DFT (PBEsol) gives AlGaIn4N6 [P3m1] a calculated band gap of 0.25 eV.